Computed values

crystal; space group; theory; result
ordered CaZr0.5Ti0.5O3; P4/mmm, tetragonal; rigid-ion Morse (force field); C44 81.18 GPa
HfTi2Nb2N5; R3m, rhombohedral; SevenNet-0 (machine-learned potential); "C44 149.5 GPa; polycrystalline Poisson's ratio ν (Hill average) 0.346; speed of sound (longitudinal, polycrystalline) 6.900 km/s; polycrystalline transverse sound velocity 3.345 km/s; Θ_D (elastic) 509.0 K"